Computed values

Within HSE06 ΔSCF on r2SCAN+rVV10 geometries, an O atom (in a molecule with no bond to the surface; bonded to C and Hf) of intact adsorbed Hf(MeCp)2Me(OMe) on a-SiO<sub>2</sub> (4.1 Si-CH<sub>3</sub>/nm²) (at a coverage of 0.69/nm²) (remark: not checked against measurements; one small patch, and a learned potential made the glass) is found to have a core-level O 1s binding-energy shift (relative to O bonded to C and Hf in gaseous Hf(MeCp)2Me(OMe)) of -0.77 eV.
Within PBEsol ΔSCF on r2SCAN+rVV10 geometries, an O atom (bonded to N, and to Mo of the surface) of intact adsorbed NO on Mo(110)-(2×1) with 0.5 ML of O in threefold hollow sites (at a coverage of 0.89/nm²) (remark: not checked against measurements; a bond of the surface opens) is found to have an O 1s binding energy shift relative to O bonded to 2 H in gas-phase H<sub>2</sub>O, with the work function of the adsorbate-free surface added of -3.59 eV.
Within r2SCAN ΔSCF on HSE06 geometries, an O atom (bonded to 2 Si at 1.62 to 1.65 Å with an angle of 138°; 3.3 Å from the defect's centre; 0.7 Å into the amorphous SiO2 from the Si/SiO2 interface at the channel's upper face) at a Si dangling bond (backed by three Si, a centre of the Pb family) (charge +1; 1.1 Å into the Si from the Si/SiO2 interface at the channel's upper face) in a stack of Si(110)/SiO<sub>2</sub>/HfO<sub>2</sub> stack (remark: atoms' shifts narrowly missed their lab check; one small model of the interface) is found to have an O 1s BE shift vs. the same atom without the defect of 0.29 eV.
An O atom (in Cl3OW; bonded to W, and to Si of the surface) of reacted WOCl4 (split into Cl3OW (on Ni and Si) and Cl (on Si)) on bare NiSi (010) substrate (Pnma axes, b < a, c) (at a coverage of 0.89/nm²) was studied in r2SCAN ΔSCF on r2SCAN+rVV10 geometries (remark: not checked against measurements; the thin slab distorts; the surface is metastable, as it has a lower form; other products may be lower), where its ΔBE(O 1s) vs. O bonded to W in WOCl<sub>4</sub>(g) (adsorbate-free surface work function Φ added) equals -3.42 eV, its initial-state contribution to the O 1s core-level shift relative to O bonded to W in gas-phase WOCl<sub>4</sub>, with the work function of the adsorbate-free surface added equals -1.36 eV and its final-state relaxation contribution to the O 1s chemical shift from oxygen bonded to tungsten in the free WOCl<sub>4</sub> molecule, vacuum-referenced by adding the adsorbate-free surface's work function equals -2.06 eV.
An O atom (neighbours Zn at 1.84 Å (which has 3 O), Ga at 1.85 Å (4 O), Zn at 1.89 Å (3 O); 2.8 Å from the defect) at an O vacancy (charge +2; the missing O was bonded to 1 In and 3 Zn; nearest metals In at 2.2 Å, Zn at 2.3 Å, Zn at 2.4 Å, Zn at 2.5 Å and Ga at 3.6 Å) in low-density amorphous InGaZnO<sub>4</sub> (5.24 g/cm³) was studied in r2SCAN ΔSCF (remark: not checked against measurements; a learned potential made the glass; includes a lasting rearrangement of the glass; without the cell's charged background, about 0.2 eV higher per unit of positive charge), where its O 1s chemical shift in binding energy, referenced to the average of all O sites in the defect-free film equals 0.42 eV.
An O atom (bonded to 2 Al at 1.80 to 1.82 Å and 1 Ti at 1.91 Å; 2.5 Å from the defect's centre; 1.8 Å into the amorphous Al2O3 from the electrode's outer plane) at an O vacancy (1.9 Å into the amorphous Al2O3 from the electrode's outer plane) in a stack of TiN(001)/a-Al<sub>2</sub>O<sub>3</sub>/TiN(001) stack with 5.2 extra O atoms per nm² was studied in r2SCAN ΔSCF (remark: atoms' shifts narrowly missed their lab check; one small model of the interface; the stack has a lower, rebuilt form; the shift's zero is unsure by a few tenths of an eV), where its O 1s XPS chemical shift from the mean binding energy 3–5.5 Å from the metal electrode in defect-free amorphous Al<sub>2</sub>O<sub>3</sub> equals -0.20 eV.
An O atom (neighbours Zn at 2.03 Å (which has 3 O), Zn at 2.04 Å (4 O), In at 2.19 Å (5 O), In at 2.23 Å (6 O); 2.52 Å from the defect) at interstitial H (charge -1; as H on metal; nearest metals Zn at 1.7 Å, In at 2.0 Å, Ga at 2.7 Å, In at 3.2 Å and In at 3.3 Å) in amorphous 2:1:1 indium-gallium-zinc oxide was studied in r2SCAN ΔSCF (remark: not checked against measurements; a learned potential made the glass; usually not the lowest form at this charge; without the cell's charged background, about 0.2 eV higher per unit of positive charge), where its O 1s chemical shift in binding energy, referenced to the average of all O sites in the defect-free film equals -0.84 eV.
An O atom (neighbours Ga at 1.85 Å (which has 3 O), In at 2.10 Å (5 O), In at 2.22 Å (6 O); 2.73 Å from the defect) at an O vacancy holding one H (charge +1; as H on metal; the missing O was bonded to 1 In, 1 Ga and 1 Zn; nearest metals Ga at 1.7 Å, Zn at 1.9 Å, In at 2.9 Å, Zn at 3.5 Å and Ga at 3.5 Å) in amorphous 1:2:1 indium-gallium-zinc oxide was studied in HSE06 ΔSCF on r2SCAN geometries (remark: not checked against measurements; a learned potential made the glass; includes a lasting rearrangement of the glass; without the cell's charged background, about 0.2 eV higher per unit of positive charge), where its O 1s chemical shift in binding energy, referenced to the average of all O sites in the defect-free film equals 0.03 eV.
Within LAK ΔSCF on r2SCAN geometries, an O atom (neighbours Zn at 1.90 Å (which has 4 O), Zn at 1.95 Å (4 O), Zn at 2.13 Å (4 O), In at 2.15 Å (6 O); 2.44 Å from the defect) at interstitial H (charge -1; as H on metal; nearest metals Zn at 1.7 Å, Zn at 1.7 Å, Zn at 2.6 Å, Zn at 2.6 Å and Zn at 2.7 Å) in amorphous In-Zn oxide (In:Zn = 1:3) (remark: not checked against measurements; a learned potential made the glass; usually not the lowest form at this charge; without the cell's charged background, about 0.2 eV higher per unit of positive charge) is found to have an O 1s chemical shift in binding energy, referenced to the average of all O sites in the defect-free film of -0.49 eV.
Pt on Zr's site in monoclinic ZrO2 [P21/c] (charge 0, atom: O with 1 Pt at 1.98 Å and 2 Zr at 2.08 to 2.12 Å, 2.0 Å from the defect) was studied in PBEsol ΔSCF on r2SCAN geometries (remark: such values missed their lab check), where its O 1s core-level shift relative to the same site in the perfect crystal equals 0.63 eV and its O 1s core-level binding energy shift relative to the average over O sites in the perfect crystal equals 0.41 eV.
Within PBEsol ΔSCF on HSE06 geometries, an O atom (bonded to 2 Si at 1.68 Å with an angle of 145°; 3.7 Å from the defect's centre; 2.7 Å into the amorphous Si4O5N2 from the interface) at interstitial H (charge +1; 4.9 Å into the amorphous Si4O5N2 from the interface) in a stack of Si<sub>4</sub>O<sub>5</sub>N<sub>2</sub>/Si(001) stack (remark: atoms' shifts narrowly missed their lab check; one small model of the interface) is found to have an O 1s core-electron binding energy shift (ΔCEBE), zeroed at the interior average of the amorphous Si<sub>4</sub>O<sub>5</sub>N<sub>2</sub> film without the defect of 0.57 eV, an oxygen 1s chemical shift excluding final-state screening, referred to the average photoemission line inside the amorphous Si<sub>4</sub>O<sub>5</sub>N<sub>2</sub> film without the defect of 0.93 eV and a core-hole relaxation contribution to the O 1s chemical shift vs. the defect-free a-Si<sub>4</sub>O<sub>5</sub>N<sub>2</sub> interior average of -0.36 eV.
A Mg-on-Sn substitution (MgSn) in rutile tin dioxide (charge -2, atom: O with 2 Sn at 1.99 to 2.01 Å and 1 Mg at 2.09 Å, 2.1 Å from the defect) was studied in PBEsol ΔSCF on r2SCAN geometries (remark: such values missed their lab check), where its O 1s core-level shift (CLS) referenced to the ideal bulk crystal equals -1.43 eV.
Within r2SCAN ΔSCF on HSE06 geometries, an O atom (bonded to 4 Al at 1.85 to 1.97 Å; 2.2 Å from the defect's centre; 2.6 Å into the amorphous Al2O3 from the interface at the Ga face (0001) of Al0.25Ga0.75N) at an O vacancy (charge 0; 0.8 Å into the amorphous Al2O3 from the interface at the Ga face (0001) of Al0.25Ga0.75N) in a stack of Al<sub>2</sub>O<sub>3</sub>/Al<sub>0.25</sub>Ga<sub>0.75</sub>N(0001) (remark: atoms' shifts narrowly missed their lab check; one small model of the interface; the glass has partly ordered) is found to have an O 1s BE shift vs. the same atom without the defect of 0.32 eV.
A random atom in amorphous In-Ga-O with In:Ga = 3:1 (no defects) was studied in HSE06 ΔSCF on r2SCAN geometries (remark: not checked against measurements; a learned potential made the glass), where its O 1s core-level shift (CLS) averaged over 32 sites and referenced to the mean O binding energy in the defect-free film equals 0.12 eV, its minimum ΔE<sub>B</sub>(O 1s) over 32 sites, referenced to the mean for O in the defect-free film equals -0.75 eV, its O 1s core-level binding energy shift relative to the O average in the defect-free film (maximum over 32 sites) equals 0.96 eV, its 1σ spread of the O 1s core-level binding-energy shift over 32 sites equals 0.38 eV, its average O 1s BE shift for the 8 sites with 2 In and 1 Ga nearest neighbors (vs. the O mean in the defect-free film) equals 0.27 eV and its O 1s XPS binding-energy shift from the element's average in the defect-free film (mean over the 6 sites 3-fold coordinated by In) equals -0.29 eV.
Within HSE06 ΔSCF on r2SCAN geometries, interstitial O next to interstitial O in HfZrO4 [Pc] (polar orthorhombic phase, Hf and Zr in alternate (001) planes, charge 0, on the O site with 2 Zr at 2.04 to 2.16 Å and 1 Hf at 2.13 Å, atom: O with 1 O at 1.46 Å, 2 Zr at 2.10 to 2.14 Å and 1 Hf at 2.66 Å, part of the defect) (remark: such values missed their lab check) is found to have an O 1s core-level binding energy shift relative to the average over O sites in the perfect crystal of 2.43 eV.
An O atom (of a hydroxyl; neighbours Ga at 2.08 Å (which has 5 O), Ga at 2.10 Å (5 O), Ga at 2.14 Å (5 O); H at 0.970 Å; 0.97 Å from the defect) at interstitial H (charge +1; as a hydroxyl; nearest metals Ga at 2.5 Å, Ga at 2.5 Å, Zn at 2.5 Å, Zn at 2.5 Å and Ga at 2.6 Å) in amorphous Ga-Zn-O with Ga:Zn = 5:1 was studied in LAK ΔSCF on r2SCAN geometries (remark: a learned potential made the glass; includes a lasting rearrangement of the glass; without the cell's charged background, about 0.2 eV higher per unit of positive charge), where its O 1s chemical shift in binding energy, referenced to the average of all O sites in the defect-free film equals 1.70 eV.
An O atom (bonded to 1 Si at 1.58 Å and 1 Ga at 1.81 Å with an angle of 133°; 2.9 Å from the defect's centre; 3.2 Å into the amorphous SiO2 from the interface at the N face (000-1) of GaN) at interstitial H (charge -1; 4.0 Å into the amorphous SiO2 from the interface at the N face (000-1) of GaN) in a stack of SiO<sub>2</sub>/GaN stack with interfaces on the polar GaN faces was studied in r2SCAN ΔSCF on HSE06 geometries (remark: atoms' shifts narrowly missed their lab check; one small model of the interface; atoms move off their sites; not converged with the cell's size), where its O 1s BE shift vs. the same atom without the defect equals -0.55 eV.
Within r2SCAN ΔSCF, an O atom (neighbours Ga at 1.82 Å (which has 4 O), Ga at 1.83 Å (4 O), In at 2.20 Å (6 O)) in amorphous In-Ga-Zn oxide (In:Ga:Zn = 4:2:3) (defect-free, quenched sample 3) (remark: not checked against measurements; a learned potential made the glass) is found to have an O 1s chemical shift in binding energy, referenced to the average of all O sites in the defect-free film of -0.19 eV.
Within HSE06 ΔSCF, an O atom (bonded to 1 Al at 1.84 Å and 3 Zr at 2.06 to 2.65 Å; 2.4 Å from the defect's centre; 0.6 Å into the amorphous ZrO2 from the interface) at an O vacancy (charge 0; 1.7 Å into the amorphous ZrO2 from the interface) in a stack of amorphous ZrO<sub>2</sub> on an amorphous Al<sub>2</sub>O<sub>3</sub> substrate (remark: atoms' shifts narrowly missed their lab check; one small model of the interface) is found to have an O 1s core-electron binding energy shift (ΔCEBE), zeroed at the interior average of the amorphous ZrO<sub>2</sub> film without the defect of 0.49 eV.
A N–vacancy defect pair (NO–VIn) in bixbyite indium oxide [Ia-3] (charge +2, on the In site with 6 O at 2.13 to 2.23 Å, atom: O with 1 N at 1.26 Å and 1 In at 2.39 Å, 1.3 Å from the defect) was studied in PBEsol ΔSCF on r2SCAN geometries (remark: such values missed their lab check; less sure, as charge may have moved towards the hole), where its O 1s core-level shift (CLS) referenced to the ideal bulk crystal equals 3.61 eV.
Within LAK ΔSCF on r2SCAN geometries, an O atom (neighbours Ga at 1.82 Å (which has 4 O), Ga at 1.83 Å (4 O), Ga at 1.85 Å (4 O)) in amorphous Ga<sub>2</sub>O<sub>3</sub> (a-Ga<sub>2</sub>O<sub>3</sub>) (no defects, quench #3) (remark: not checked against measurements; a learned potential made the glass) is found to have an O 1s chemical shift in binding energy, referenced to the average of all O sites in the defect-free film of 0.45 eV.
An O atom (bonded to 2 Si at 1.63 to 1.65 Å with an angle of 132°; 3.3 Å from the defect's centre; 1.7 Å into the amorphous SiO2 from the interface) at an O vacancy (charge 0; 0.4 Å into the Si from the interface) in a stack of model 3 of the SiO<sub>2</sub>/Si(001) interface was studied in PBEsol ΔSCF on HSE06 geometries (remark: atoms' shifts narrowly missed their lab check; one small model of the interface), where its O 1s core-electron binding energy shift (ΔCEBE), zeroed at the interior average of the amorphous SiO<sub>2</sub> film without the defect equals -0.76 eV, its oxygen 1s chemical shift excluding final-state screening, referred to the average photoemission line inside the amorphous SiO<sub>2</sub> film without the defect equals 0.08 eV and its core-hole relaxation contribution to the O 1s chemical shift vs. the defect-free a-SiO<sub>2</sub> interior average equals -0.84 eV.
An O atom (bonded to 1 Al at 1.74 Å and 2 Ga at 1.94 to 1.96 Å; at the interface) in a stack of Ga-terminated GaAs(001) capped with Al<sub>2</sub>O<sub>3</sub> was studied in PBEsol ΔSCF on HSE06 geometries (remark: atoms' shifts narrowly missed their lab check; one small model of the interface), where its ΔBE(O 1s) vs. the amorphous Al<sub>2</sub>O<sub>3</sub> interior mean equals -0.60 eV, its initial-state component of the oxygen 1s chemical shift from the mean peak position inside the amorphous Al<sub>2</sub>O<sub>3</sub> equals 0.51 eV and its final-state screening component of the O 1s XPS shift from the mean line in the bulk-like region of the amorphous Al<sub>2</sub>O<sub>3</sub> equals -1.11 eV.
Within PBEsol ΔSCF on HSE06 geometries, an O atom (bonded to 1 H at 0.97 Å and 2 Hf at 2.06 to 2.17 Å; bonded to the added H; 0.5 Å into the monoclinic HfO2 from the interface) at an O vacancy with added 2 H (charge +4; 0.9 Å into the amorphous SiO2 from the interface) in a stack of m-HfO<sub>2</sub>(001) on a-SiO<sub>2</sub> (remark: atoms' shifts narrowly missed their lab check; one small model of the interface; includes a wider rearrangement of the stack; atoms move off their sites; the passivant doesn't stay bonded at the defect; the defect has rebonded away from its first site) is found to have an O 1s core-level shift relative to the mean binding energy inside the defect-free monoclinic HfO<sub>2</sub> of 2.64 eV, a frozen-orbital (initial-state) contribution to the O 1s BE shift relative to the mean line of the defect-free monoclinic HfO<sub>2</sub> interior of 1.71 eV and a final-state component of the O 1s CLS vs. the mean line in the interior of pristine m-HfO<sub>2</sub> of 0.93 eV.
Within HSE06 ΔSCF on r2SCAN geometries, the Au interstitial (Au<sub>i</sub>) in monoclinic hafnium oxide (charge +3, atom: O with 1 Au at 1.99 Å and 3 Hf at 2.17 to 2.28 Å, 2.0 Å from the defect) (remark: such values missed their lab check) is found to have an O 1s core-level shift relative to the same site in the perfect crystal of 1.94 eV and an O 1s core-level binding energy shift relative to the average over O sites in the perfect crystal of 1.68 eV.
Within r2SCAN ΔSCF on HSE06 geometries, an O atom (bonded to 2 Si at 1.64 Å with an angle of 157°; 1.6 Å from the defect's centre; 0.2 Å into the Si from the interface) at a Si dangling bond (backed by two Si and one O) (charge 0; spin moment 1 μB; 0.6 Å into the Si from the interface) in a stack of HfO<sub>2</sub>/Si(001) stack (remark: atoms' shifts narrowly missed their lab check; one small model of the interface; the mean of any spin-split line) is found to have an O 1s BE shift vs. the same atom without the defect of -0.11 eV.
A vacancy of O next to a vacancy of O in ZrSiO4 [I41/amd] (charge 0, atom: O with 1 Si at 1.64 Å and 2 Zr at 2.14 to 2.21 Å, 2.4 Å from the defect) was studied in PBEsol ΔSCF on r2SCAN geometries (remark: such values missed their lab check), where its O 1s core-level shift (CLS) referenced to the ideal bulk crystal equals 0.11 eV.
An O atom (bonded to 1 Si at 1.68 Å, 1 Zr at 2.06 Å and 1 Hf at 2.26 Å; 2.1 Å from the defect's centre; 0.1 Å into the amorphous SiO2 from the interface) at an O vacancy (charge -1; spin moment 1 μB; 0.3 Å into the orthorhombic Hf0.5Zr0.5O2 from the interface) in a stack of orthorhombic Hf0.5Zr0.5O2(100) on amorphous SiO2 was studied in r2SCAN ΔSCF on HSE06 geometries (remark: atoms' shifts narrowly missed their lab check; one small model of the interface; the alloy is an ordered stand-in; the mean of any spin-split line), where its O 1s BE shift vs. the same atom without the defect equals -0.88 eV.
Within r2SCAN ΔSCF, O on N's site next to interstitial O in beta-Si3N4 [P63/m] (charge -1, on the N site with 3 Si at 1.73 Å, atom: O with 2 Si at 1.64 Å, part of the defect) (remark: such values missed their lab check) is found to have an O 1s core-level binding energy shift relative to substitutional O on the N site in charge state +1 of -2.77 eV, an O 1s BE shift due to initial-state effects, relative to the O-on-N defect at q = +1 of -3.10 eV and a final-state relaxation contribution to the O 1s BE shift (reference: O on the N sublattice at charge +1) of 0.33 eV.
An O atom (bonded to C, and to Mg of the surface) of intact adsorbed HCOOH on clean MgO(100) (at a coverage of 0.71/nm²) was studied in PBEsol ΔSCF on r2SCAN+rVV10 geometries (remark: not checked against measurements; at best metastable, as a reacted form is lower), where its O 1s binding energy shift relative to O bonded to C in gas-phase HCOOH equals -3.75 eV.
Within HSE06 ΔSCF, an O atom (bonded to 2 Si at 1.61 to 1.67 Å with an angle of 130°; 3.5 Å from the defect's centre; 1.3 Å into the amorphous SiO2 from the interface) at an O vacancy with added F (charge 0; spin moment 1 μB; 3.8 Å into the amorphous SiO2 from the interface) in a stack of SiO<sub>2</sub>/Si<sub>0.75</sub>Ge<sub>0.25</sub>(001) system with the in-plane lattice parameter fixed to that of Si (remark: atoms' shifts narrowly missed their lab check; one small model of the interface; the alloy is an ordered stand-in; the mean of any spin-split line) is found to have an O 1s BE shift vs. the same atom without the defect of -0.25 eV.
Within HSE06 ΔSCF, an O atom (bonded to 2 Hf at 2.01 to 2.11 Å and 1 Ga at 2.09 Å; 0.4 Å into the amorphous InGaZnO4 from the interface) in a stack of amorphous HfO2 on amorphous InGaZnO4 (remark: atoms' shifts narrowly missed their lab check; one small model of the interface) is found to have a ΔBE(O 1s) vs. the amorphous InGaZnO<sub>4</sub> interior mean of -0.66 eV.